Simulation summary

DFT (PBEsol) gives Cs2PdF3I [No. 38] a formation energy of -1.92 eV/atom.